Simulation summary

compound & space group & system & theory & remark & maximum zone-center phonon frequency (no LO-TO splitting) [cm⁻¹] \\
\hline
cubic MgMoRuIr & F$\bar{4}$3m, No. 216 & same cell size and shape as MgTaRuIr & PBEsol & without LO-TO splitting & 327 \\
Ba2SiS4 & Ama2 & - & PET-OMAD-S (machine-learned potential) & without LO-TO splitting & 505 \\